Computed values

1. Zn₂SnGeO₆ [R3, rhombohedral], N incorporated on the O sublattice (4-fold site), on 1 of 24 sublattice sites: r2SCAN meta-GGA (remark: doubtful: it includes the strain energy of another functional's geometry) substitution energy E_sub 4.52 eV
2. CuAu-I ordered InGaAs2 [P-4m2], Ge substituting for As, 1 in 16: PET-OMAD-S (machine-learned potential) substitution energy E_sub 0.95 eV
3. ScAlIn₂O₆ [R3, rhombohedral], Sn incorporated on the Al sublattice, on 1 of 4 sublattice sites: SevenNet-0 (machine-learned potential) substitution energy E_sub 3.65 eV
4. TaNbO₅ [Pm, monoclinic], F incorporated on the O sublattice (next to 2 Ta), on 1 of 20 sublattice sites: DFT-LDA (remark: doubtful: it includes the strain energy of another functional's geometry) substitution energy E_sub -0.68 eV